Cs2Cu2CrTe4 (C2/m) / PET-OMat-S (machine-learned potential) / bulk modulus 26 GPa
IrSe2 (Pa-3) / PET-MAD-S 1.6 (machine-learned potential) / bulk modulus 121 GPa